orthorhombic InS (010) deposited on cubic CdSe (110) was studied in r²SCAN+rVV10 with HSE06 band edges, where its VBM of the film relative to the substrate equals 0.22 eV and its CBM of the film relative to the substrate equals 0.72 eV.

Within r²SCAN+rVV10, Fm-3m Ba2MgWO6(110) on F-43m BAs(110) is found to have a work of separation (WoS) of 0.84 J m-2, a closest atomic contact across the interface of 1.43 angstrom and an interface dipole of -1.85 eV.

Within r²SCAN+rVV10 with HSE06 band edges, cubic YMg (100) on top of tetragonal BiOI (001) (remark: this method failed a lab check: a barrier's change between two metals on one substrate) is found to have a barrier height Φ_Bp of 1.67 eV.

Within r²SCAN+rVV10, a hexagonal C (0001)/orthorhombic InGaN₂ (010) [wurtzite (10-10)] junction is found to have a closest atomic contact across the interface of 3.11 angstrom and an interface dipole of -0.74 eV.

a tetragonal Sn (100)/tetragonal AlInP₂ (100) [zincblende (110)] junction was studied in r²SCAN+rVV10, where its closest atomic contact across the interface equals 2.64 angstrom and its interface dipole equals -0.62 eV.

Within r²SCAN+rVV10, an orthorhombic Gd₃GaO₆ (110)/cubic GaSb (110) junction is found to have a work of separation (WoS) of 0.51 J m-2, a closest atomic contact across the interface of 1.94 angstrom and an interface dipole of -1.04 eV.

Within r²SCAN+rVV10, ZrS₂ monolayer contacted by Zn (0001) is found to have an unrelaxed work of adhesion of 0.511 J m-2, an interlayer spacing at the contact of 2.893 angstrom, a contact work function of 4.482 eV and a change in E_vac after adding the 2D layer of 0.808 eV.

Within r²SCAN+rVV10, a cubic LaSe (100)/hexagonal perovskite Ba₅Nb₄O₁₅ (0001) junction is found to have a closest atomic contact across the interface of 2.25 angstrom and an interface dipole of 0.04 eV.